Simulation summary

Calculations on Cl_{O} in red copper oxide (Cu2O) (Pn-3m, No. 224) (charge +1, atom: Cu with 1 O at 1.83 Å and 1 Cl at 2.13 Å, 2.1 Å from the defect) with PBEsol ΔSCF on r2SCAN geometries (remark: such values missed their lab check, which had only other elements) yield a core-level Cu 2p binding-energy shift (relative to the perfect crystal) of 1.05 eV. With transition-state theory on HSE06-D3(BJ)//r2SCAN+rVV10, we obtain for the reaction WF6 → WF5* + F* (opening one of the surface's Si-N bonds) on amorphous Si3N4 film surface with NH2 and NH site densities of 4.3 and 4.3 nm⁻², respectively (1.16 nm² supercell, gas pressure 10 Pa) (remark: r2SCAN+rVV10 missed its lab check on sticking probabilities; a higher saddle may lie on the way; an unconfirmed saddle; its edge-sharing tetrahedra may be unusually reactive; one patch of a glass that a learned potential made; the adsorbed molecule has a nearly broken bond; the slab has a lower form; with estimated vibrations) a Arrhenius activation energy of the reaction from the adsorbed state (250 °C) of 0.76 eV, a log10 of the rate constant of the reaction from the adsorbed state in s⁻¹ (250 °C) of 8.6 and a log10 of the forward rate per site in s⁻¹, ignoring the reverse reaction (250 °C) of 4.0. With r2SCAN+rVV10, we obtain for a shorted metal-ferroelectric-metal structure of Pca2_1 Hf0.5Zr0.5O2(001) with Mo(111) as top and bottom electrodes (8 cation planes thick, ordered alloy, bcc Mo strained to fit the film, abrupt single-domain model, polarization counted from cubic fluorite, planes counted from the interface that the polarization points away from) (remark: not checked against measurements; the electrode is strained by up to 6.3%; an electrode reconstructed) a density of states at the Fermi level in cation plane 7 of 0.0096 per eV per cation and a density of states at the Fermi level in cation plane 8 of 0.19 per eV per cation. Calculations on an O atom (bonded to 2 Ga and 2 Zn at 1.89 to 2.25 Å) in amorphous Ga-Zn oxide (Ga:Zn = 1:2) (defect-free, quenched sample 2) with r2SCAN meta-GGA (remark: such values missed their lab check; a learned potential made the glass; the sign means little, as η is near 1) yield a quadrupole coupling C_Q of ¹⁷O of -3.34 MHz and a field-gradient asymmetry η of 0.95. Calculations on ditantalum boride (Ta2B) (I4/mcm, No. 140) (r2SCAN lattice parameters and atomic positions) with r2SCAN + SOC + Boltzmann transport with a constant relaxation time (remark: the same calculation in r2SCAN missed its lab check on Hall coefficients for a constant mean free path; the lattice has imaginary phonons at 295 K in one or more functionals; so anisotropic that a polycrystal's value can lie far from the mean) yield an ordinary weak-field Hall coefficient at 295 K (negative if electron-like) (field along a) of -0.771 ×10⁻¹⁰ m³/C, an ordinary weak-field Hall coefficient at 295 K (negative if electron-like) (field along c) of 3.15 ×10⁻¹⁰ m³/C and an ordinary weak-field Hall coefficient at 295 K (negative if electron-like) (averaged over directions) of 0.536 ×10⁻¹⁰ m³/C. With r2SCAN-D4/SMD//B3LYP-D4 with 12 explicit outer waters, we obtain for the aqueous equilibrium [Ta(O2)(OH)4(H2O)]⁻ + H2O2 ⇌ [Ta(O2)2(OH)2(H2O)]⁻ + 2 H2O (ligand, in any protonation state: peroxide) (remark: not checked against measurements, and ωB97M-V/SMD's mean absolute error on binding constants is 1.8 log units) a log10 of the equilibrium constant at 25 °C of 6.5. Calculations on Se_{O} in monoclinic hafnium(IV) oxide (3-fold Hf-coordinated O site, mean distance 2.08 Å, total magnetic moment 1 μB for q = +1 and 0 μB for q = 0) with DD-r2SCAN (remark: it has rearranged away from the named sites; one charge is never the lowest (negative U); the host also self-traps holes; such barriers missed their lab check, and real ones can be far lower) yield a Marcus capture barrier (hole capture at charge 0) of 0.31 eV. Calculations on the etch step (*Ge)(*GeH)2GeH + HCl(g) → (*Ge)(*GeH)GeHCl + *GeH2 (HCl breaking the Ge-Ge chain bond) on H-terminated Ge(110) (one H per surface Ge atom) (1.36 nm² supercell) with r2SCAN+rVV10 yield a Ge-Cl distance at the transition state (a bond that the reaction forms) of 2.75 Å, a Ge-H distance at the transition state (a bond that the reaction forms) of 1.71 Å, a Cl-H distance at the transition state (a bond that the reaction breaks) of 2.00 Å, a Ge-Ge distance at the transition state (a bond that the reaction breaks) of 3.01 Å and a lower bound on the transition state's imaginary frequency of 451 cm-1. Calculations on a Zn atom (bonded to 4 O; 3.54 Å from the defect) at interstitial H (charge -1; as H on metal; nearest metals In at 1.8 Å, Ga at 2.2 Å, Zn at 2.3 Å, In at 3.1 Å and In at 3.3 Å) in amorphous In-Ga-Zn oxide (In:Ga:Zn = 3:1:2) with r2SCAN meta-GGA (remark: not checked against measurements; a learned potential made the glass; usually not the lowest form at this charge; without the cell's charged background, about 0.2 eV higher per unit of positive charge; with the core hole its sign may differ) yield an initial-state Zn 1s binding-energy shift (relative to its element's mean in the defect-free film) of -0.28 eV and an initial-state Zn 1s binding-energy shift (relative to the same atom without the defect) of -0.09 eV. Calculations on the reaction Ir(EtCp)* → Ir(cyclo[C(CHCH3)CHCHCHCH])* + H* on Al/Ir-terminated IrAl(110) with optB88-vdW//rev-vdW-DF2 (remark: this method puts whole depositions too far uphill) yield a reaction energy (each species adsorbed separately) of 0.12 eV. With r2SCAN + harmonic transition-state theory, we obtain for a Si dangling bond backed by two O and one Si near the SiO2/Si(111) interface (1.4 Å into the amorphous SiO2 from interface 1, total charge 0, reaction: Si• + H2 → Si-H + H) (remark: one path at one site in one model; the released atom ends up bonded, not free; an end point may not be fully relaxed; more than one step, with one saddle converged; only H's modes are counted; no tunnelling; the same calculation in HSE06 missed its lab check) a kinetic isotope effect on the forward rate, hydrogen over deuterium (at 125 °C) of 4.1 and a kinetic isotope effect on the forward rate, hydrogen over deuterium (at 400 °C) of 2.8. Calculations on the H⁻ + P(CF3)⁺ (rearranged) ion-pair channel of gas-phase PH(CF3) under electron impact with CCSD(T)//ωB97X-D3(BJ) (remark: not checked against measurements) yield a thermochemical threshold energy at 0 K of 10.83 eV. Calculations on an extra Nb atom in amorphous TiN (relaxed from the largest voids, mean over sites) with RPBE on r2SCAN geometries (remark: the same calculation in r2SCAN missed its lab check; a learned potential made the glass; other atoms move most in some hops; some hops don't start from their lowest state; the glass settled further at some sites; single hops understate the barrier to diffusion) yield a barrier of the easiest single hop of 1.81 eV and a solution energy at the easiest hop's saddle (against bulk Nb) of 1.77 eV. With r2SCAN + Boltzmann transport with a constant mean free path, we obtain for lanthanum aluminum germanide (LaAl2Ge2) (P-3m1, No. 164) (r2SCAN lattice parameters and atomic positions) (remark: this method missed its lab check; so anisotropic that a polycrystal's value can lie far from the mean) an apparent carrier density from the size of the mean Hall coefficient at 295 K of 1.09 ×10²² cm⁻³ and a Hall mobility at 295 K per nm of mean free path of 3.11 cm²/(V s). With r2SCAN meta-GGA, we obtain for an O atom (bonded to 3 In; 3.39 Å from the defect) at an O vacancy (charge 0; the missing O was bonded to 3 In; nearest metals In at 1.8 Å, In at 1.9 Å, In at 2.3 Å, Ga at 3.2 Å and Zn at 3.6 Å) in low-density a-InGaZnO4 (ρ = 4.75 g/cm³) (remark: not checked against measurements; a learned potential made the glass; with the core hole its sign may differ) an initial-state O 1s binding-energy shift (relative to its element's mean in the defect-free film) of 0.01 eV and an initial-state O 1s binding-energy shift (relative to the same atom without the defect) of 0.14 eV. Calculations on the reaction N(CH3)2* → CH3NCH2* + H* on Si-terminated CoSi2(111) with RPBE//rev-vdW-DF2 yield an activation barrier from the adsorbed reactant of 1.15 eV. With HISS, we obtain for W on In's site with added H near the interface of amorphous Al2O3 on amorphous In3GaZn2O8 (2.5 Å into the amorphous In3GaZn2O8 from interface 1) (remark: one site in one model; includes a wider rearrangement of the stack; its depth differs with its charge; not checked against measurements) a binding energy (positive if bound) relative to a free H atom (Fermi level at the VBM of amorphous In3GaZn2O8) of 6.44 eV, a binding energy (positive if bound) relative to a free H atom (Fermi level at mid-gap of amorphous In3GaZn2O8) of 4.85 eV and a binding energy (positive if bound) relative to a free H atom (Fermi level at the CBM of amorphous In3GaZn2O8) of 2.94 eV. With r2SCAN+rVV10 with PBEsol's Born charges and ε∞, we obtain for rutile TiO2 with 1 Al for Ti and 1 Ta for Ti in 8 formula units (lowest arrangement found, (001) film at +2% biaxial strain, space group Cm, the ideal rutile cell's axes a ≤ b, single domain at 0 K and fixed strain) (remark: this method missed its lab check; the cell is polar, so this may be a frozen ferroelectric's response; undoped rutile TiO2 comes out much too soft) a permittivity between fields of ±1 MV/cm (normal to the film) of 93.3, a polarization induced by 1 MV/cm (normal to the film, in the stiffer sense) of 7.96 μC/cm² and an energy density stored at 1 MV/cm (normal to the film, in the stiffer sense) of 3.92 J/cm³. With a collision-limit estimate on ωB97M-V//PBE0-D3(BJ), we obtain for the gas-phase reaction [Ga(vinyl)3]2 → 2 Ga(vinyl)3 (remark: not checked against measurements; the dimer is a loose pair) a log10 of an upper bound on the high-pressure rate constant in s⁻¹ (200 °C) of 12.1. With optB88-vdW//rev-vdW-DF2, we obtain for the reaction CH2CCHC(CH2)O* → CH2C(O)CHCCH* + H* on Sc/Si-terminated ScSi(010) (axes c < a < b) (remark: not checked against measurements) a reaction energy (each species adsorbed separately) of 0.06 eV. With ωB97M-V//ωB97X-D3(BJ), we obtain for the gas-phase dissociative electron attachment e⁻ + GeMe3(OCH2CF3) → GeMe2(OCH2CF3)⁻ + CH3 (remark: not checked against measurements) a thermochemical threshold energy at 0 K of 1.47 eV. With B2GP-PLYP-D3(BJ)//ωB97X-D3(BJ), we obtain for the gas-phase dissociative electron attachment e⁻ + AlCl2(OH2) → AlCl2⁻ + H2O (remark: not checked against measurements) a thermochemical threshold energy at 0 K of -1.46 eV. Calculations on an added hydrogen atom in amorphous Ti42Si8N50 (single cell, highest saddle point on the lowest-barrier percolation path, Ti neighbors at 1.84, 2.00 and 2.14 Å) with r2SCAN meta-GGA (remark: a learned potential made the glass; no mode is imaginary here, as the unstable one also moves the host) yield a vibrational frequency of H in the fixed host (lowest of three modes) of 473 cm⁻¹, a vibrational frequency of H in the fixed host (middle of three modes) of 1058 cm⁻¹ and a vibrational frequency of H in the fixed host (highest of three modes) of 1479 cm⁻¹. With r2SCAN meta-GGA, we obtain for Fe_{Si} in 4H-carborundum (P6_3mc, No. 186) (Wyckoff 2b site, 4-fold coordinated by C, mean neighbour distance 1.89 Å) (remark: this charge state isn't settled) a distance from the Fe atom to its nearest neighbour, C (charge +1) of 1.88 Å, a displacement of the Fe atom from the lattice site (charge +1) of 0.02 Å, a distance from the Fe atom to its nearest neighbour, C (charge 0) of 1.89 Å and a displacement of the Fe atom from the lattice site (charge 0) of 0.01 Å.